First-principles data

Within GGA-PBEsol, C49 titanium disilicide(110) surface (13.6-Å-thick slab) is found to have a surface formation energy of 2.11 J/m2. Within HSE, C1 Ge3(11-20) surface [R-3m, no. 166] (5.4-Å-thick slab) (remark: doubtful: it includes the strain energy of another functional's geometry) is found to have a surface formation energy of 0.57 J/m2. The (001) surface of Pt2Pd5 [C2/m] (6.1 Å film) was studied in PET-OMAD-S (machine-learned potential), where its surface formation energy equals 1.88 J/m2. Within r²SCAN+SOC, Mg1 Pd4 Sn2 Y1(10-10) surface [R-3m, no. 166] (4.0-Å-thick slab) (remark: doubtful: it includes the strain energy of another functional's geometry) is found to have a surface formation energy of 1.18 J/m2. The (100) surface of ZrCoBC [P4/nmm] (10.1 Å film) was studied in GGA-PBEsol, where its surface formation energy equals 3.16 J/m2. Al3 Ru2(110) surface [I4/mmm, no. 139] (8.7-Å-thick slab) was studied in HSE (remark: doubtful: it includes the strain energy of another functional's geometry), where its surface formation energy equals 2.32 J/m2. Within r²SCAN+rVV10, Ni1 Pt1 Zn3(010) surface [C2/c, no. 15] (13.6-Å-thick slab) is found to have a surface formation energy of 1.33 J/m2. Al1 Au1 Nb1(100) surface [I4mm, no. 107] (8.9-Å-thick slab) was studied in HSE (remark: doubtful: it includes the strain energy of another functional's geometry), where its surface formation energy equals 1.96 J/m2. The (100) surface of Pd2Ni2Zn3 [R-3m] (10.0 Å film) was studied in GGA-PBEsol, where its surface formation energy equals 2.08 J/m2. Mo5 Ta1(10-10) surface [P-3m1, no. 164] (7.7-Å-thick slab) was studied in MACE-MPA-0 (machine-learned potential), where its surface formation energy equals 3.12 J/m2. Within r²SCAN+rVV10, Co3 Fe2 Ga1(10-10) surface [P-3m1, no. 164] (6.9-Å-thick slab) (remark: doubtful: it includes the strain energy of another functional's geometry) is found to have a surface formation energy of 2.96 J/m2. Within HSE03, Ag2 Sc1 Y3(110) surface [P4/mmm, no. 123] (10.0-Å-thick slab) (remark: doubtful: it includes the strain energy of another functional's geometry) is found to have a surface formation energy of 0.98 J/m2. Within r²SCAN, Co1 Ir1(10-11) surface [P-3m1, no. 164] (4.4-Å-thick slab) (remark: doubtful) is found to have a surface formation energy of 2.85 J/m2. Within r²SCAN, Cd2 Mg1 S1 Se2(100) surface [Cmc21, no. 36] (18.9-Å-thick slab) is found to have a surface formation energy of 0.37 J/m2. The (001) surface of Ti6CrGa5 [Immm] (12.0 Å film) was studied in HSE (remark: doubtful: it includes the strain energy of another functional's geometry), where its surface formation energy equals 1.74 J/m2. Within optPBE-vdW, Hf2 Ir1 Si2(100) surface [P4/mbm, no. 127] (6.2-Å-thick slab) (remark: doubtful: it includes the strain energy of another functional's geometry) is found to have a surface formation energy of 2.07 J/m2. Within GGA-PBEsol, Ag1 Au1 In1(110) surface [I4mm, no. 107] (15.2-Å-thick slab) is found to have a surface formation energy of 0.57 J/m2. half-Heusler VRuSb(110) surface (12.7-Å-thick slab) was studied in HSE (remark: doubtful: it includes the strain energy of another functional's geometry), where its surface formation energy equals 1.88 J/m2. Ca2 Hf1 O4(100) surface [Pbam, no. 55] (8.5-Å-thick slab) was studied in vdW-DF-C09, where its surface formation energy equals 1.83 J/m2. Within LDA, B1 Cu1 Sc1(100) surface [Cmcm, no. 63] (3.4-Å-thick slab) (remark: doubtful: it includes the strain energy of another functional's geometry) is found to have a surface formation energy of 2.28 J/m2. Within GGA-PBEsol, the (001) surface of HfCoAl2 [Cmcm] (9.9 Å film) is found to have a surface formation energy of 2.20 J/m2. Al1 As4 In3(11-20) surface [P3m1, no. 156] (6.3-Å-thick slab) was studied in PET-OMAD-S (machine-learned potential), where its surface formation energy equals 0.53 J/m2. Within BEEF-vdW, Co2 Cr1 Ge1(110) surface [Fm-3m, no. 225] (4.0-Å-thick slab) (remark: doubtful: it includes the strain energy of another functional's geometry) is found to have a surface formation energy of 1.91 J/m2. As1 Sb1 Sr3(100) surface [Pmmn, no. 59] (9.5-Å-thick slab) was studied in r²SCAN, where its surface formation energy equals 0.81 J/m2.